DFT results

Q: What does TM give for Be substituting for Pt in L12 TiPt3 (Pm-3m) (1 in 24) (remark: doubtful: it includes the strain energy of another functional's geometry)?
A: The energy of substitution is 1.21 eV.

Q: What does CHGNet 0.3.0 (machine-learned potential) give for lutetium bismuth oxide (LuBiO4) (I4_1/a)?
A: The largest normal-mode wavenumber at the simulation cell's Brillouin-zone center is 708.5 cm^-1.

Q: What does WC give for a (110) slab of Y3CuZn2 intermetallic (P4/mmm) (slab thickness = 9.8 Å) (remark: doubtful: it includes the strain energy of another functional's geometry)?
A: The surface energy σ is 1.36 J m⁻².

Q: What does PBEsol give for a (11-20) slab of cobalt oxide (CoO) (P6_3mc) (slab thickness = 8.6 Å) (remark: not the ground state)?
A: The WF is 5.12 eV.
When CoO (Fm-3m) is measured, the work function is 4.6 eV (photoemission spectroscopy).